DFT results

crystal & system & method & remark & log10 of the zero-point-corrected reverse rate per second (at 125 °C) & log10 of the zero-point-corrected reverse rate per second (at 400 °C) \\
\hline
a Si dangling bond (backed by two O and one Si) near the interface of SiO2 on Si(111) & 1.4 Å into the amorphous SiO2 from interface 1, total charge 0, reaction: Si• + HCl → Si-Cl + H & HISS + transition-state theory with a kT/h prefactor & one path at one site in one model; the released atom ends up bonded, not free; an end point may not be fully relaxed; more than one step, with one saddle converged; not checked against measurements & -6.5 & 1.7 \\
Si DB with Si_2O backbonding near the HfO2/Si(001) interface & 0.4 Å into the Si from interface 1, the upper (001) face of Si against HfO2, total charge 0, reaction: Si-H + NH3 → Si-NH2 + H2 & HISS + transition-state theory with a kT/h prefactor & one path at one site in one model; the products have a lower arrangement; not checked against measurements & -9.4 & -0.1 \\
O vacancy near the interface of SiO2 on polar 4H-SiC surfaces & 5.2 Å into the amorphous SiO2 from interface 1, the Si face, (0001), of 4H-SiC against SiO2, total charge 0, reaction: Si-Si + NH3 → Si-NH2 + H-Si & r²SCAN+rVV10 + transition-state theory with a kT/h prefactor & one path at one site in one model; an end point may not be fully relaxed; more than one step, with one saddle converged; not checked against measurements & -16.8 & -4.4 \\
O-vacancy defect near the HfO2(100) (orthorhombic)/SiO2 (amorphous) interface & 5.0 Å into the amorphous SiO2 from interface 1, total charge 0, reaction: Si-Si + a free H atom → Si• + H-Si, or a bridge of H & RPBE + transition-state theory with a kT/h prefactor & one path at one site in one model; an end point may not be fully relaxed; may include a change elsewhere in the stack; not checked against measurements & -2.3 & 4.1 \\
near-interface Ge dangling bond with three Ge–Si back bonds in the SiO2/unstrained Si0.75Ge0.25(001) system & 0.5 Å into the Si0.75Ge0.25 from interface 2, total charge 0, reaction: Ge• + H2O → Ge-OH + H & LC-ωPBE + transition-state theory with a kT/h prefactor & one path at one site in one model; the released atom ends up bonded, not free; the products have a lower arrangement; not checked against measurements & 5.0 & 8.5 \\
near-interfacial oxygen vacancy in the Si4O5N2/Si(001) system & 1.3 Å into the Si from interface 2, total charge +1, reaction: Si-H-Si → Si-Si + H on a nearby anion & r²SCAN + transition-state theory with a kT/h prefactor & one path at one site in one model; the products have a lower arrangement; not checked against measurements & 5.7 & 8.9 \\